Calculated properties

NbW [Pm-3m] | PET-OMat-S (machine-learned potential) | E − E(Cmmm): 12.13 meV per atom
TiIr [P4/mmm] | MACE-MPA-0 (machine-learned potential) | E − E(Cmmm): 9.91 meV per atom
WMo [Fd-3m] | EAM (force field) | E − E(Cmmm): 2.75 meV per atom
Ta2O5 [Cmmm], started as P2/m | r2SCAN meta-GGA | E − E(Cmmm): 0.00 meV per atom